Computed values

Within r2SCAN with semicore states, a Ga atom (bonded to 4 O at 1.80 to 1.85 Å) in amorphous InGaZnO₄ with a low mass density of 5.53 g cm⁻³ (defect-free, melt-quenched sample 7) (remark: such values missed their lab check; a learned potential made the glass) is found to have a C_Q(⁷¹Ga) of 16.0 MHz.